First-principles data

Q: What does r2SCAN+rVV10 give for Zn_4 cluster on graphene (lowest-energy structure found, unreacted with the surface) (remark: this method missed its lab check)?
A: The per-atom dissociation energy of the supported cluster into isolated adatoms is 0.32 eV, the detachment energy of one atom to an isolated adatom is 0.78 eV, the E/atom above the bulk metal is 1.22 eV, the binding energy per atom relative to free atoms (positive = bound) is 0.47 eV and the binding energy relative to separate adsorbed clusters of 2 and 2 atoms (positive if bound) is 1.09 eV.

Task: estimate the r2SCAN on r2SCAN+rVV10 geometries result for a C atom (in C6H10; bonded to 2 C, and to Si of the surface) of reacted 3-hexyne (turned into C7H13 (with CH3 from the slab, on Si)) on amorphous SiO2 terminated with 2.1 OSiMe3 and 2.1 OH per nm² (adsorbate coverage of 0.69 per nm²) (remark: one small patch, and a learned potential made the glass; the surface is metastable, as it has a lower form; other products may be lower).
Answer: initial-state Bader charge of C (no core hole) -0.64 e, Q_Bader of C (final state, incl. core-hole charge) -1.46 e and ΔN_Bader of the adsorbate (core-hole state minus ground state, overestimates charge transfer) 0.39

Q: What does ωB97M-V/SMD//B3LYP-D4 give for aqueous H2O2 oxidation, with NH3 participating, of the Ge–Si bond in a cluster mimicking SiGe (Ge(SiH3)3-SiH3) (multi-step oxidation pathway, 3 extra explicit waters, 1 mol L⁻¹ pre-associated etchant) (remark: this method missed its lab check)?
A: The Gibbs free energy of the product complex relative to the separated reactants at 25 °C is -369.5 kJ mol⁻¹.

Q: What does vdW-DF2 give for SiH2(NEt2)2 adsorbed on bare Pt(111) (coverage 0.60 per nm², reacted: split into SiC8H20N2 (on Pt) and 2 × H (on Pt), 2 Si-H bonds opened) (remark: the same calculation in r2SCAN+rVV10 missed its lab check; other products may be lower)?
A: The adsorption energy of the reacted state relative to the gas-phase molecule (negative if exothermic) is -2.60 eV.

Q: What does rev-vdW-DF2//r2SCAN+rVV10 give for the reaction Sn* + 4 F* + 2 PEt3(g) → Sn vacancy + SnF4(PEt3)2(g) at a top Sn atom (originally bonded to 6 F) on SnF4 (001) (surface area of 1.65 nm² per cell) (remark: not checked against measurements)?
A: The overall reaction energy per removed atom is 0.59 eV.

Task: estimate the r2SCAN on HSE06 geometries result for C on O's site next to Ta on Hf's site in monoclinic HfO2 in P21/c (charge 0, spin 1/2, on the O site with 4 Hf at a mean 2.20 Å, about C1 symmetry, nucleus: O with 4 Hf at 2.14 to 2.23 Å, 2.75 Å from the atom with the most spin) (remark: this charge is never the stable one).
Answer: ¹⁷O NQCC -0.69 MHz and local spin population from Voronoi analysis 0.020 electrons

Task: estimate the HSE06 result for Si on Hf's site next to Ta on Hf's site in HfZrO4 in Pc (polar orthorhombic phase, Hf and Zr in alternate (001) planes, charge 0, spin 1/2, about C1 symmetry, nucleus: O with 1 Ta at 1.95 Å and 2 Zr at 2.03 to 2.11 Å, 1.95 Å from the atom with the most spin) (remark: this charge is never the stable one).
Answer: isotropic hyperfine interaction with the oxygen-17 nucleus 3.63 MHz, A_dip(¹⁷O) (A∥ = A_iso + 2A_dip) -2.09 MHz, ¹⁷O NQCC 1.51 MHz, ηQ 0.11, local spin population from Voronoi analysis 0.018 electrons and s-orbital spin population in the atom's PAW sphere -0.001 electrons

Q: What does r2SCAN+rVV10 give for the band of the O-H stretch of OH bonded to Ga (one mode per cell) at the reacting site after the step O-SiH2(NHtBu)* + H2O → O-SiH2(OH)* + tBuNH2 (earlier: SiH2(NHtBu)2 binds at O-H and loses NHtBu as tBuNH2) on amorphous InGaZnO4 slab bearing 6.9 OH per square nanometer of surface (in-plane cell area of 1.2 nm²) (remark: such values missed their lab check in r2SCAN+rVV10; one small patch, and a learned potential made the glass; the product may have lower forms)?
A: The harmonic vibrational frequency is 3795 cm-1, the Morse-corrected vibrational frequency is 3609 cm-1 and the ω_harm (D in place of H) is 2763 cm-1.

Q: What does r2SCAN ΔSCF give for an O atom (neighbours Ga at 1.93 Å (which has 4 O), Zn at 1.98 Å (4 O), In at 2.27 Å (5 O), In at 2.31 Å (6 O); 2.77 Å from the defect) at an O vacancy (charge +2; the missing O was bonded to 2 In, 1 Ga and 1 Zn; nearest metals In at 1.9 Å, Ga at 2.0 Å, In at 2.6 Å, In at 2.9 Å and Zn at 3.2 Å) in amorphous phase of In-Ga-Zn-O with 3:1:2 cation stoichiometry (remark: not checked against measurements; a learned potential made the glass; includes a lasting rearrangement of the glass; without the cell's charged background, about 0.2 eV higher per unit of positive charge)?
A: The oxygen 1s core-level binding energy minus its mean value in the film without defects is 0.72 eV.

Task: estimate the LDA result for HfO2:La (Pca2₁, 6.25% cation-site substitution, 1.56% of O sites vacant for charge balance) ((111)-oriented film at 0% epitaxial strain, biaxial, one Hf30La2O63 special quasirandom structure, uniform switching through the Pbcm phase, oxygen ions passing through the cation planes) (remark: not checked against measurements).
Answer: barrier height for polarization switching 151.4 meV per formula unit, ΔE(reversed − initial), same dopant site occupancy 4.9 meV per formula unit and spontaneous polarisation along c, taken as half the switched charge 66.2 μC/cm2

Task: estimate the r2SCAN molecular dynamics result for the silicon recoil atom in SiC in P63mc (4H polytype, PKA on one of the inequivalent sites with 4 C nearest neighbors, 192-atom supercell at 0 K, recoil along [1 -0.61 -0.39 0.7], 33° from the direction to a bonded neighbor, impact parameter 0.7 Å with the Si atom 3.0 Å ahead, single trajectory at a PKA energy of 81 eV).
Answer: recoil atom displacement after 3.35 fs 0.77 Å, recoil atom displacement after 4.82 fs 1.09 Å, recoil atom displacement after 7.48 fs 1.61 Å, recoil atom displacement after 11.1 fs 2.17 Å, recoil atom displacement after 16.73 fs 2.67 Å and recoil atom displacement after 24.83 fs 2.98 Å

Q: What does r2SCAN+rVV10 give for the ligand transfer F* + BCl3 → Cl* + BFCl2, which hands Cl to a top Al atom (originally bonded to 3 N and 3 F) on AlN(0001), with three F for every four top Al atoms (1.33 nm² cell) (remark: not checked against measurements; the polar slab has an unscreened field)?
A: The E(most strongly bound state found) − E(separated reactants) is -2.76 eV and the reaction energy from the most stable bound state found to the separated products is 2.20 eV.